Calculated properties

detailed balance with unit sticking on optB88-vdW//rev-vdW-DF2 gives Mo(111) with adsorbed CH2CCHC(CH2)OH (remark: the same calculation in rev-vdW-DF2 missed its lab check on binding energies) a log₁₀ of the desorption rate coefficient in s⁻¹ at 200 °C of -21.0, a log₁₀ of the desorption rate coefficient in s⁻¹ at 300 °C of -13.9 and a log₁₀ of the desorption rate coefficient in s⁻¹ at 400 °C of -8.9. detailed balance with unit sticking on RPBE//rev-vdW-DF2 gives BH2OC(CH3)(CHC(CH3)(O)) adsorbed on the Ru (10-11) facet (remark: the same calculation in rev-vdW-DF2 missed its lab check on binding energies; some starts fell apart, so it may be short-lived) a log₁₀ of the desorption rate coefficient in s⁻¹ at 200 °C of 8.9, a log₁₀ of the desorption rate coefficient in s⁻¹ at 300 °C of 10.7 and a log₁₀ of the desorption rate coefficient in s⁻¹ at 400 °C of 11.9.